* thermal (plasma-free) ALD of Ir on Ir(211), Ir(CH2CHCH2)3 + N2H4 chemistry, doses: 10 Pa for 2 s then 100 Pa for 10 s, with 5 s purges: a mean-field microkinetic model on rev-vdW-DF2 (worse than guessing on published processes) (remark: this model missed its lab check; every site acts as a step edge in the model; the precursor already loosens a ligand as it lands; the model has no sink for the precursor's carbon, so any that stays limits growth; by-products leave only because the model's crowding weakens their binding; unlimited, CVD-like growth from an endless supply of gas, with solid C favoured) net areal density of Ir atoms added per cycle at 300 °C 4.1 atoms/nm², net areal density of Ir atoms added per cycle at 400 °C 67 atoms/nm²